DFT results

[r2SCAN+rVV10] C2H6Zn (P21/c): shortest C–H bond length = 1.09 Å, shortest Zn–C bond length = 1.93 Å
[DFT (r2SCAN)] SrRu2Al9 (P6/mmm): shortest Ru–Al bond length = 2.36 Å, shortest Sr–Al bond length = 3.58 Å